DFT results

r2SCAN+rVV10 run on a shorted capacitor of polar (Pca21) Hf0.5Zr0.5O2 (001) between Ti-ended TiN(111) electrodes, 8 cation planes thick, ordered alloy, rock-salt TiN strained to fit the film, single domain, polarization counted from cubic fluorite, with Al in place of all the outermost cations and 1/2 O removed for each outermost cation at its top interface, polarized toward the top interface, at the interface that the polarization points away from (remark: not checked against measurements; an interface reacted) finished: areal density of contacts from the film's Hf to the electrode's Ti = 12.6 per nm², shortest length of contacts from the film's Hf to the electrode's Ti = 2.93 Å, mean length of contacts from the film's Hf to the electrode's Ti = 3.40 Å